First-principles data

Task: estimate the r2SCAN meta-GGA result for cleavage fracture on (011) planes in orthorhombic Cu3Sn (No. 59) (D0a structure, axes b < c < a, cut between atomic planes 0.61 Å apart, with Cu outermost on both sides).
Answer: rigid separation energy (at a rigid opening of 1.05 Å) 1.415 J/m², rigid separation energy (at a rigid opening of 1.4 Å) 1.833 J/m², rigid separation energy (at a rigid opening of 1.9 Å) 2.234 J/m², rigid separation energy (at a rigid opening of 2.6 Å) 2.527 J/m², rigid separation energy (at a rigid opening of 3.6 Å) 2.728 J/m² and rigid separation energy (rigidly separated, far apart) 2.761 J/m²

Q: What does r2SCAN meta-GGA give for cleavage on the (100) plane of Ge (Fd-3m) (cut between atomic planes 1.42 Å apart)?
A: The rigid separation energy (at a rigid opening of 0.15 Å) is 0.081 J/m², the rigid separation energy (at a rigid opening of 0.3 Å) is 0.296 J/m², the rigid separation energy (at a rigid opening of 0.45 Å) is 0.607 J/m², the rigid separation energy (at a rigid opening of 0.6 Å) is 0.965 J/m², the rigid separation energy (at a rigid opening of 0.8 Å) is 1.433 J/m² and the rigid separation energy (at a rigid opening of 1.05 Å) is 1.965 J/m².

Q: What does r2SCAN meta-GGA give for cleavage fracture on (110) planes in cubic vanadium nitride (No. 225) (cut between atomic planes 1.45 Å apart, with V and N outermost on both sides) (remark: in r2SCAN the structure is unstable, or nearly so, even before it's strained; r2SCAN probably overstates the clean faces' magnetism)?
A: The rigid separation energy (at a rigid opening of 0.15 Å) is 0.197 J/m², the rigid separation energy (at a rigid opening of 0.3 Å) is 0.673 J/m², the rigid separation energy (at a rigid opening of 0.45 Å) is 1.275 J/m², the rigid separation energy (at a rigid opening of 0.49 Å) is 1.442 J/m², the rigid separation energy (at a rigid opening of 0.6 Å) is 1.900 J/m² and the rigid separation energy (at a rigid opening of 0.8 Å) is 2.679 J/m².

Task: estimate the r2SCAN meta-GGA result for cleavage fracture on (111) planes in cubic cadmium selenide (No. 216) (cut between atomic planes 2.65 Å apart, with Cd outermost on one side and Se on the other) (remark: may depend on the slab's thickness).
Answer: rigid separation energy (rigidly separated, far apart) 2.031 J/m²

Q: What does r2SCAN meta-GGA give for cleavage fracture on (10-11) planes in hexagonal hafnium (No. 194) (cut between atomic planes 2.02 Å apart) (remark: r2SCAN probably overstates the clean faces' magnetism)?
A: The rigid separation energy (at a rigid opening of 1.4 Å) is 2.188 J/m², the rigid separation energy (at a rigid opening of 1.9 Å) is 2.862 J/m², the rigid separation energy (at a rigid opening of 2.6 Å) is 3.486 J/m², the rigid separation energy (at a rigid opening of 3.6 Å) is 3.894 J/m² and the rigid separation energy (rigidly separated, far apart) is 4.056 J/m².

Q: What does r2SCAN meta-GGA give for (111) cleavage through a layer of substitutional S on Cu sites in cubic copper (No. 225) (18.09 S per nm² or 1 per primitive cell of the plane, neutral cell, cut between atomic planes 2.06 Å apart)?
A: The rigid separation energy (at a rigid opening of 2.2 Å) is 1.110 J/m² and the rigid separation energy (rigidly separated, far apart) is 1.199 J/m².

Q: What does r2SCAN meta-GGA give for cleavage fracture on (110) planes in cubic beryllium selenide (No. 216) (cut between atomic planes 1.83 Å apart, with Be and Se outermost on both sides)?
A: The rigid separation energy (at a rigid opening of 1.05 Å) is 1.301 J/m², the rigid separation energy (at a rigid opening of 1.4 Å) is 1.618 J/m², the rigid separation energy (at a rigid opening of 1.9 Å) is 1.876 J/m², the rigid separation energy (at a rigid opening of 2.6 Å) is 2.034 J/m², the rigid separation energy (at a rigid opening of 3.6 Å) is 2.102 J/m² and the rigid separation energy (rigidly separated, far apart) is 2.122 J/m².

Task: estimate the r2SCAN meta-GGA result for (111) cleavage through a layer of interstitial H in cubic rhodium metal (No. 225) (5.33 H per nm² or 1 per 3 primitive cells of the plane, neutral cell, cut between atomic planes 2.19 Å apart) (remark: r2SCAN probably overstates the clean faces' magnetism).
Answer: rigid separation energy (at a rigid opening of 0.25 Å) 0.385 J/m², rigid separation energy (at a rigid opening of 0.45 Å) 0.976 J/m², rigid separation energy (at a rigid opening of 0.65 Å) 1.581 J/m², rigid separation energy (at a rigid opening of 0.9 Å) 2.239 J/m², rigid separation energy (at a rigid opening of 1.4 Å) 3.119 J/m² and rigid separation energy (at a rigid opening of 2.2 Å) 3.713 J/m²

Q: What does r2SCAN meta-GGA give for cleavage fracture on (211) planes in cubic titanium carbide (No. 225) (a cut that shares one atomic plane's atoms between the two sides, with C outermost on one side and Ti on the other) (remark: r2SCAN probably overstates the clean faces' magnetism; this cut was chosen for its relaxed work, and a flat one may break fewer bonds)?
A: The rigid separation energy (at a rigid opening of 1.05 Å) is 5.392 J/m², the rigid separation energy (at a rigid opening of 1.4 Å) is 7.114 J/m², the rigid separation energy (at a rigid opening of 1.9 Å) is 8.715 J/m², the rigid separation energy (at a rigid opening of 2.6 Å) is 9.662 J/m², the rigid separation energy (at a rigid opening of 3.6 Å) is 10.032 J/m² and the rigid separation energy (rigidly separated, far apart) is 10.277 J/m².

Task: estimate the r2SCAN meta-GGA result for cleavage fracture on (0001) planes in hexagonal zirconium (No. 194) (cut between atomic planes 2.58 Å apart) (remark: r2SCAN probably overstates the clean faces' magnetism).
Answer: rigid separation energy (at a rigid opening of 0.15 Å) 0.046 J/m², rigid separation energy (at a rigid opening of 0.3 Å) 0.175 J/m², rigid separation energy (at a rigid opening of 0.45 Å) 0.365 J/m², rigid separation energy (at a rigid opening of 0.6 Å) 0.597 J/m², rigid separation energy (at a rigid opening of 0.8 Å) 0.945 J/m² and rigid separation energy (at a rigid opening of 0.95 Å) 1.220 J/m²

Task: estimate the r2SCAN meta-GGA result for (111) cleavage through a layer of substitutional F on Si sites in cubic cobalt disilicide (No. 225) (fluorite-type structure, 2.05 F per nm² or 1 per 4 primitive cells of the plane, neutral cell, cut between atomic planes 1.53 Å apart, with Si outermost on both sides).
Answer: rigid separation energy (at a rigid opening of 0.25 Å) 0.339 J/m², rigid separation energy (at a rigid opening of 0.45 Å) 0.831 J/m², rigid separation energy (at a rigid opening of 0.65 Å) 1.321 J/m², rigid separation energy (at a rigid opening of 0.9 Å) 1.816 J/m², rigid separation energy (at a rigid opening of 1.4 Å) 2.400 J/m² and rigid separation energy (at a rigid opening of 2.2 Å) 2.726 J/m²